Computed values

[harmonic transition-state theory on RPBE//rev-vdW-DF2] reaction Ru(EtCp)(dmpd)* → Ru(dmpd)* + (EtCp)* on Ru(0001), dmpd: 2,4-dimethylpentadienyl (remark: a lower path, on which other bonds change too, may exist; DFT didn't follow the whole path; the saddle is mainly another motion than the bond's breaking): log10(k_rev/s⁻¹) at 300 °C, per site at unit coverages = -9.0, log10 of the reactive sticking probability at 300 °C = -20.1
[ωB97M-V without VV10//ωB97X-D3(BJ)] gaseous Mo(iPrCp)2, name: bis(isopropylcyclopentadienyl)molybdenum: permanent electric dipole moment = 0.80 D
[transition-state theory on r²SCAN+rVV10] Cu native-oxide surrogate, Cu₂O(100) with 5.6 bridging OH per square nanometer, reaction O-H* + Ru(dmpd)2 → O-Ru(dmpd)* + Hdmpd (Ru(dmpd)2 = bis(2,4-dimethylpentadienyl)ruthenium), 1.43 nm² cell, gas at 10 Pa (remark: this method missed its lab check on sticking probabilities; the saddle may be that of another motion): kB T² d ln k/dT for the reaction from the adsorbed state at 250 °C = 1.07 eV, log10 of the forward prefactor in s⁻¹ at 250 °C, with the adsorbed state as the initial state = 13.2, lg(k/s⁻¹) for the reaction starting from the adsorbed state, 250 °C = 2.9, log10(k_rev/s⁻¹) at 250 °C = 7.3, log10 of the reaction probability at 250 °C = -6.2
[rev-vdW-DF2] CH2C(C)O adsorbed on Mo(111): total net Bader charge summed over the adsorbate atoms = -1.71 e, change in work function due to adsorption of one adsorbate per 1.2 nm² = -0.06 eV, maximum harmonic vibrational wavenumber of the adsorbate = 3124 cm-1
[DFT-HSE06] c-Si, Niᵢ–S_Si complex, net spin 0 μB at charge +2 and 1 μB at charge +1 (remark: such values missed their lab check): full width at half maximum of the emission band at 0 K for electron capture at charge +2 = 0.06 eV, full width at half maximum of the emission band at 0 K for hole capture at charge +1 = 0.12 eV
[PBE0-D3(BJ)//ωB97X-D3(BJ)] the gas-phase dissociative electron attachment e⁻ + ZnCl(OSiH3) → Zn(OSiH3)⁻ + Cl (remark: not checked against measurements): thermochemical reaction threshold ΔE(0 K) = 2.35 eV
[DFT-r2SCAN] amorphous multicomponent oxide with In, Ga and Zn cations in a mole ratio of 4:2:3, O atom (neighbours Zn at 2.00 Å (which has 5 O), In at 2.11 Å (5 O), In at 2.12 Å (5 O), Ga at 2.15 Å (4 O); 2.66 Å from the defect) at an O vacancy holding one H (charge +1; as H on metal; the missing O was bonded to 2 In and 1 Ga; nearest metals Ga at 1.7 Å, In at 2.2 Å, In at 2.3 Å, Zn at 2.7 Å and Zn at 3.5 Å) (remark: not checked against measurements; a learned potential made the glass; without the cell's charged background, about 0.2 eV higher per unit of positive charge; with the core hole its sign may differ): initial-state contribution to the O 1s binding energy shift from the average over O atoms in the defect-free film = 0.35 eV, O 1s binding energy shift without final-state effects, relative to the same atom in the absence of the defect = 0.49 eV
[transition-state theory on ωB97M(2)//ωB97M-V] the gas-phase reaction W(OtBu)6 → W(OH)(OtBu)5 + Me2C=CH2 (remark: not checked against measurements): log10 of the high-pressure-limit rate constant in s⁻¹ at 200 °C = -8.1, log10 of the high-pressure-limit rate constant in s⁻¹ at 300 °C = -4.3, log10 of the high-pressure-limit rate constant in s⁻¹ at 400 °C = -1.7